Simulation summary

solid Ga(C4H10NO)(Me)2 (C4H10NO has SMILES CNCCC[O-]), molecular crystal, space group P21, 2 formula units per primitive cell by rev-vdW-DF2 (remark: this method missed its lab check on differences between like compounds; this functional's sublimation energies depend on the pseudopotentials) → sublimation energy at 0 K without ZPE 118.0 kJ/mol, enthalpy of sublimation at 298 K 112.9 kJ/mol, static sublimation energy without molecular relaxation 128.8 kJ/mol, single-molecule energy change on optimisation in vacuo from the solid-state geometry -10.7 kJ/mol
solid Y(iPr-guan)3, P-1 molecular crystal with 2 formula units in the primitive unit cell by rev-vdW-DF2 (remark: this method missed its lab check on differences between like compounds; this functional's sublimation energies depend on the pseudopotentials) → sublimation energy at 0 K without ZPE 150.9 kJ/mol, enthalpy of sublimation at 298 K 147.5 kJ/mol, static sublimation energy without molecular relaxation 160.6 kJ/mol, single-molecule energy change on optimisation in vacuo from the solid-state geometry -9.7 kJ/mol
solid Ga(C7H9N)Cl2H (C7H9N has SMILES Cc1cncc(C)c1), P21/c molecular crystal with 4 formula units in the primitive unit cell by rev-vdW-DF2 (remark: this method missed its lab check on differences between like compounds; this functional's sublimation energies depend on the pseudopotentials) → sublimation energy at 0 K without ZPE 121.3 kJ/mol, enthalpy of sublimation at 298 K 114.9 kJ/mol, static sublimation energy without molecular relaxation 126.8 kJ/mol, single-molecule energy change on optimisation in vacuo from the solid-state geometry -5.5 kJ/mol
solid Cu(C4H2Cl6N3)2 (C4H2Cl6N3 has SMILES N=C(N=C([NH-])C(Cl)(Cl)Cl)C(Cl)(Cl)Cl), P-1 molecular crystal with 1 formula unit in the primitive unit cell by PBE0-D4//rev-vdW-DF2 (remark: the same calculation in rev-vdW-DF2 missed its lab check on differences between like compounds) → sublimation energy at 0 K without ZPE 163.9 kJ/mol, enthalpy of sublimation at 298 K 159.6 kJ/mol, ΔE<sub>disp</sub> (D4 part of the static sublimation energy) 193.2 kJ/mol
sublimation 1/2 Ga2(tBu-dad)2H2(s) → GaC10H21N2(g), molecular crystal in P21/c with Z = 2 in the primitive cell, ordered approximant of a disordered structure by PBE0-D4//rev-vdW-DF2 (remark: the same calculation in rev-vdW-DF2 missed its lab check on differences between like compounds) → sublimation energy at 0 K without ZPE 127.2 kJ/mol, molar enthalpy of sublimation at T = 298 K, taken as the electronic sublimation energy minus 2RT 122.2 kJ/mol
solid Zr(C13H19)(C7H7) (C13H19 has SMILES C=C(C)[CH-]C1=CCC2CC1C2(C)C, C7H7 has SMILES C1=CC=C[CH-]C=C1), crystalline molecular solid of P212121 symmetry, 4 formula units per primitive unit cell by rev-vdW-DF2 (remark: this method missed its lab check on differences between like compounds; this functional's sublimation energies depend on the pseudopotentials) → sublimation energy at 0 K without ZPE 129.2 kJ/mol, molar enthalpy of sublimation at T = 298 K, taken as the electronic sublimation energy minus 2RT 124.2 kJ/mol, static sublimation energy without molecular relaxation 132.3 kJ/mol, single-molecule energy change on optimisation in vacuo from the solid-state geometry -3.1 kJ/mol
solid Rh(C13H19)(cod) (C13H19 has SMILES C=C(C)[CH-]C1=CCC2CC1C2(C)C), molecular crystal, space group P21, 4 formula units per primitive cell, hypothetical packing copied from the Ir analogue by rev-vdW-DF2 (remark: this method missed its lab check on differences between like compounds; this functional's sublimation energies depend on the pseudopotentials) → sublimation energy at 0 K without ZPE 122.2 kJ/mol, molar enthalpy of sublimation at T = 298 K, taken as the electronic sublimation energy minus 2RT 117.3 kJ/mol, static sublimation energy without molecular relaxation 126.1 kJ/mol, single-molecule energy change on optimisation in vacuo from the solid-state geometry -3.8 kJ/mol
the sublimation 1/2 Ga2(OtBu)6(s) → GaC12H27O3(g), molecular crystal, space group P-1, 1 formula unit per primitive cell, hypothetical packing copied from the In analogue, an ordered model of a disordered crystal by rev-vdW-DF2 (remark: this method missed its lab check on differences between like compounds; this functional's sublimation energies depend on the pseudopotentials) → sublimation energy at 0 K without ZPE 159.6 kJ/mol, enthalpy of sublimation at 298 K 154.9 kJ/mol
solid W(C4H6)3 (C4H6 has SMILES C=CC=C), hypothetical molecular solid isotypic with the molybdenum analogue, ordered approximant of a disordered crystal, P63/m, Z(primitive) = 2 by r²SCAN+rVV10//rev-vdW-DF2 (remark: the same calculation in rev-vdW-DF2 missed its lab check on differences between like compounds) → sublimation energy at 0 K without ZPE 99.8 kJ/mol, enthalpy of sublimation at 298 K 95.0 kJ/mol
sublimation 1/2 Cu2(C14H25N2O)2(s) → CuC14H25N2O(g) (C14H25N2O has SMILES COC(=NC1CCCCC1)[N-]C1CCCCC1), P21/c molecular crystal with 2 formula units in the primitive unit cell by r²SCAN-D4//rev-vdW-DF2 (remark: the same calculation in rev-vdW-DF2 missed its lab check on differences between like compounds) → sublimation energy at 0 K without ZPE 345.7 kJ/mol, enthalpy of sublimation at 298 K 339.8 kJ/mol
solid C6H20N4Si (SMILES CN(C)N[Si](C)(C)NN(C)C), P-1 molecular crystal with 2 formula units in the primitive unit cell by r²SCAN+rVV10//rev-vdW-DF2 (remark: the same calculation in rev-vdW-DF2 missed its lab check on differences between like compounds) → sublimation energy at 0 K without ZPE 96.9 kJ/mol, enthalpy of sublimation at 298 K 90.2 kJ/mol
sublimation Ga2(C8H14BO)2(tBu)4(s) → Ga2(C8H14BO)2(tBu)4(g) (C8H14BO has SMILES [O-]B1C2CCCC1CCC2), molecular crystal, space group P1, 1 formula unit per primitive cell by r²SCAN-D4//rev-vdW-DF2 (remark: the same calculation in rev-vdW-DF2 missed its lab check on differences between like compounds) → sublimation energy at 0 K without ZPE 164.0 kJ/mol, molar enthalpy of sublimation at T = 298 K, taken as the electronic sublimation energy minus 2RT 159.1 kJ/mol, ΔE<sub>disp</sub> (D4 part of the static sublimation energy) 120.1 kJ/mol
the sublimation 1/2 In2(mmp)2(Me)4(s) → InC7H17O2(g), molecular crystal, space group P21/c, 2 formula units per primitive cell by rev-vdW-DF2 (remark: this method missed its lab check on differences between like compounds; this functional's sublimation energies depend on the pseudopotentials) → sublimation energy at 0 K without ZPE 142.9 kJ/mol, molar enthalpy of sublimation at T = 298 K, taken as the electronic sublimation energy minus 2RT 138.0 kJ/mol
sublimation Ga2(dmap)2(Me)4(s) → Ga2(dmap)2(Me)4(g), hypothetical molecular solid isotypic with the indium analogue, ordered approximant of a disordered crystal, P21/c, Z(primitive) = 4 by r²SCAN+rVV10//rev-vdW-DF2 (remark: the same calculation in rev-vdW-DF2 missed its lab check on differences between like compounds) → sublimation energy at 0 K without ZPE 124.3 kJ/mol, molar enthalpy of sublimation at T = 298 K, taken as the electronic sublimation energy minus 2RT 119.3 kJ/mol
sublimation 1/2 Zn2(C7H16NO)2(Et)2(s) → ZnC9H21NO(g) (C7H16NO has SMILES CN(C)CCC(C)(C)[O-]), P21/c molecular crystal with 2 formula units in the primitive unit cell by r²SCAN-D4//rev-vdW-DF2 (remark: the same calculation in rev-vdW-DF2 missed its lab check on differences between like compounds) → sublimation energy at 0 K without ZPE 149.7 kJ/mol, enthalpy of sublimation at 298 K 145.7 kJ/mol
solid Ru(C11H17)(C7H5F6) (C11H17 has SMILES CCc1c(C)c(C)[c-](C)c1C, C7H5F6 has SMILES C=C(C=C([CH2-])C(F)(F)F)C(F)(F)F), molecular crystal, space group P21, 2 formula units per primitive cell by r²SCAN+rVV10//rev-vdW-DF2 (remark: the same calculation in rev-vdW-DF2 missed its lab check on differences between like compounds) → sublimation energy at 0 K without ZPE 124.4 kJ/mol, molar enthalpy of sublimation at T = 298 K, taken as the electronic sublimation energy minus 2RT 119.4 kJ/mol
solid Ir(C15H27Si)(C6H10) (C15H27Si has SMILES Cc1c(C)c([Si](C)(C)C(C)(C)C)[c-](C)c1C, C6H10 has SMILES C=C(C)C(=C)C), hypothetical P-1 molecular crystal with 2 formula units in the primitive cell, packing taken from the Rh analog by PBE0-D4//rev-vdW-DF2 (remark: the same calculation in rev-vdW-DF2 missed its lab check on differences between like compounds) → sublimation energy at 0 K without ZPE 107.8 kJ/mol, molar enthalpy of sublimation at T = 298 K, taken as the electronic sublimation energy minus 2RT 102.9 kJ/mol, ΔE<sub>disp</sub> (D4 part of the static sublimation energy) 127.4 kJ/mol
solid Mo(C5H4tBu)2(S2), molecular crystal, space group P21/c, 4 formula units per primitive cell by PBE0-D4//rev-vdW-DF2 (remark: the same calculation in rev-vdW-DF2 missed its lab check on differences between like compounds) → sublimation energy at 0 K without ZPE 129.8 kJ/mol, molar enthalpy of sublimation at T = 298 K, taken as the electronic sublimation energy minus 2RT 124.9 kJ/mol, ΔE<sub>disp</sub> (D4 part of the static sublimation energy) 124.7 kJ/mol
solid Co(C5Me5)(cod), P21/c molecular crystal with 4 formula units in the primitive unit cell by r²SCAN+rVV10//rev-vdW-DF2 (remark: the same calculation in rev-vdW-DF2 missed its lab check on differences between like compounds) → sublimation energy at 0 K without ZPE 115.8 kJ/mol, molar enthalpy of sublimation at T = 298 K, taken as the electronic sublimation energy minus 2RT 110.8 kJ/mol
solid In(C17H30N3)(Me)2 (C17H30N3 has SMILES C1CCC(N=C([N-]C2CCCCC2)N2CCCC2)CC1), molecular crystal, space group Pbcn, 4 formula units per primitive cell, hypothetical packing copied from the Al analogue by r²SCAN+rVV10//rev-vdW-DF2 (remark: the same calculation in rev-vdW-DF2 missed its lab check on differences between like compounds; the real compound may be bridged, and far less volatile) → sublimation energy at 0 K without ZPE 154.4 kJ/mol, molar enthalpy of sublimation at T = 298 K, taken as the electronic sublimation energy minus 2RT 149.4 kJ/mol
solid Ga(C11H24N3)3 (C11H24N3 has SMILES CCN(CC)C(=NC(C)C)[N-]C(C)C), hypothetical C2/c molecular crystal with 2 formula units in the primitive cell, packing taken from the In analog by r²SCAN-D4//rev-vdW-DF2 (remark: the same calculation in rev-vdW-DF2 missed its lab check on differences between like compounds) → sublimation energy at 0 K without ZPE 137.4 kJ/mol, molar enthalpy of sublimation at T = 298 K, taken as the electronic sublimation energy minus 2RT 132.4 kJ/mol, ΔE<sub>disp</sub> (D4 part of the static sublimation energy) 107.6 kJ/mol
solid C2H8GeO (SMILES CO[CH2][GeH3]), molecular crystal, space group Pna21, 8 formula units per primitive cell, hypothetical packing copied from the Si analogue by r²SCAN-D4//rev-vdW-DF2 (remark: the same calculation in rev-vdW-DF2 missed its lab check on differences between like compounds) → sublimation energy at 0 K without ZPE 44.7 kJ/mol, molar enthalpy of sublimation at T = 298 K, taken as the electronic sublimation energy minus 2RT 39.8 kJ/mol, ΔE<sub>disp</sub> (D4 part of the static sublimation energy) 23.8 kJ/mol
solid C8H12Si (SMILES C=C[Si](C=C)(C=C)C=C), crystal type: molecular, space group: Pbca, formula units per cell: 8 by rev-vdW-DF2 (remark: this method missed its lab check on differences between like compounds; this functional's sublimation energies depend on the pseudopotentials) → sublimation energy at 0 K without ZPE 68.9 kJ/mol, enthalpy of sublimation at 298 K 64.3 kJ/mol, static sublimation energy without molecular relaxation 70.9 kJ/mol, single-molecule energy change on optimisation in vacuo from the solid-state geometry -2.0 kJ/mol
solid W(C5H12N2S)(CO)5 (C5H12N2S has SMILES CN(C)C(=S)N(C)C), P21/c molecular crystal with 4 formula units in the primitive unit cell by rev-vdW-DF2 (remark: this method missed its lab check on differences between like compounds; this functional's sublimation energies depend on the pseudopotentials) → sublimation energy at 0 K without ZPE 134.1 kJ/mol, enthalpy of sublimation at 298 K 128.6 kJ/mol, static sublimation energy without molecular relaxation 139.8 kJ/mol, single-molecule energy change on optimisation in vacuo from the solid-state geometry -5.7 kJ/mol
solid Sc(C5HMe4)2(allyl) (C5HMe4 has SMILES Cc1c(C)c(C)[cH-]c1C), P21/c molecular crystal with 4 formula units in the primitive unit cell by rev-vdW-DF2 (remark: this method missed its lab check on differences between like compounds; this functional's sublimation energies depend on the pseudopotentials) → sublimation energy at 0 K without ZPE 128.8 kJ/mol, molar enthalpy of sublimation at T = 298 K, taken as the electronic sublimation energy minus 2RT 123.8 kJ/mol, static sublimation energy without molecular relaxation 137.5 kJ/mol, single-molecule energy change on optimisation in vacuo from the solid-state geometry -8.7 kJ/mol
solid Ga2(tmeda)(Me)6, P21/c molecular crystal with 2 formula units in the primitive unit cell by rev-vdW-DF2 (remark: this method missed its lab check on differences between like compounds; this functional's sublimation energies depend on the pseudopotentials) → sublimation energy at 0 K without ZPE 122.7 kJ/mol, enthalpy of sublimation at 298 K 116.3 kJ/mol, static sublimation energy without molecular relaxation 135.3 kJ/mol, single-molecule energy change on optimisation in vacuo from the solid-state geometry -12.6 kJ/mol
solid Y(C12H19N2)(C5H5)2 (C12H19N2 has SMILES CC(C)N=C([N-]C(C)C)C1=CC=CC1), P21/c molecular crystal with 4 formula units in the primitive unit cell by r²SCAN-D4//rev-vdW-DF2 (remark: the same calculation in rev-vdW-DF2 missed its lab check on differences between like compounds) → sublimation energy at 0 K without ZPE 122.5 kJ/mol, molar enthalpy of sublimation at T = 298 K, taken as the electronic sublimation energy minus 2RT 117.5 kJ/mol, ΔE<sub>disp</sub> (D4 part of the static sublimation energy) 80.1 kJ/mol
the sublimation Mo2(iPr-amd)2(OAc)2(s) → Mo2(iPr-amd)2(OAc)2(g), molecular crystal, space group P-1, 1 formula unit per primitive cell by rev-vdW-DF2 (remark: this method missed its lab check on differences between like compounds; this functional's sublimation energies depend on the pseudopotentials) → sublimation energy at 0 K without ZPE 171.5 kJ/mol, molar enthalpy of sublimation at T = 298 K, taken as the electronic sublimation energy minus 2RT 166.6 kJ/mol, static sublimation energy without molecular relaxation 180.6 kJ/mol, single-molecule energy change on optimisation in vacuo from the solid-state geometry -9.1 kJ/mol
sublimation In2(C6H9F3NO)2(Me)4(s) → In2(C6H9F3NO)2(Me)4(g) (C6H9F3NO has SMILES CC(C)(C)N=C([O-])C(F)(F)F), hypothetical molecular solid isotypic with the aluminum analogue, ordered approximant of a disordered crystal, P21/c, Z(primitive) = 2 by PBE0-D4//rev-vdW-DF2 (remark: the same calculation in rev-vdW-DF2 missed its lab check on differences between like compounds) → sublimation energy at 0 K without ZPE 106.6 kJ/mol, molar enthalpy of sublimation at T = 298 K, taken as the electronic sublimation energy minus 2RT 101.7 kJ/mol, ΔE<sub>disp</sub> (D4 part of the static sublimation energy) 127.4 kJ/mol
the sublimation 1/3 Al3(NMe2)3H6(s) → AlC2H8N(g), molecular crystal, space group P21/c, 4 formula units per primitive cell by rev-vdW-DF2 (remark: this method missed its lab check on differences between like compounds; this functional's sublimation energies depend on the pseudopotentials) → sublimation energy at 0 K without ZPE 153.8 kJ/mol, enthalpy of sublimation at 298 K 147.0 kJ/mol
solid In(C6H14PSe2)3 (C6H14PSe2 has SMILES CC(C)P(=[Se])([Se-])C(C)C), hypothetical P21/c molecular crystal with 4 formula units in the primitive cell, packing taken from the Ga analog by r²SCAN-D4//rev-vdW-DF2 (remark: the same calculation in rev-vdW-DF2 missed its lab check on differences between like compounds) → sublimation energy at 0 K without ZPE 156.0 kJ/mol, molar enthalpy of sublimation at T = 298 K, taken as the electronic sublimation energy minus 2RT 151.1 kJ/mol, ΔE<sub>disp</sub> (D4 part of the static sublimation energy) 120.2 kJ/mol
solid Mo(C7H7O2)(allyl)(CO)2 (C7H7O2 has SMILES COC([O-])=C1C=CC=C1), molecular crystal, space group C2/c, 4 formula units per primitive cell by PBE0-D4//rev-vdW-DF2 (remark: the same calculation in rev-vdW-DF2 missed its lab check on differences between like compounds) → sublimation energy at 0 K without ZPE 106.5 kJ/mol, molar enthalpy of sublimation at T = 298 K, taken as the electronic sublimation energy minus 2RT 101.6 kJ/mol, ΔE<sub>disp</sub> (D4 part of the static sublimation energy) 99.5 kJ/mol